ordered Hg0.2Zn0.8Se0.8Te0.2 (Imm2, #44), (001) plane strained biaxially by -2.4% by PET-OMAD-S (machine-learned potential) => volume 24.2 Å³/atom
Hf5NSi4 (R-3m, #166) by r²SCAN => energy of formation -0.72 eV/atom